Computed values

Pd7Sr (No. 194) by r2SCAN meta-GGA -> E_f -0.2 eV atom⁻¹
Ba4Hf2TaO10 (I4/mmm) by r2SCAN meta-GGA -> E_f -3.4 eV atom⁻¹
Pd14MnLiS16 (No. 8) by r2SCAN meta-GGA -> E_f -0.5 eV atom⁻¹
NiMg3O4 (No. 63) by r2SCAN+U -> E_f -2.5 eV atom⁻¹
AlCdSbTe (No. 160) by HSE06+D3 -> E_f -0.1 eV atom⁻¹
Ti2Sc2Ba4O11 (No. 123) by r2SCAN meta-GGA -> E_f -3.4 eV atom⁻¹
BaS2 (No. 15) by r2SCAN+rVV10 -> E_f -1.7 eV atom⁻¹
Bi3ZnTi2 (No. 115) by r2SCAN meta-GGA -> E_f -0.1 eV atom⁻¹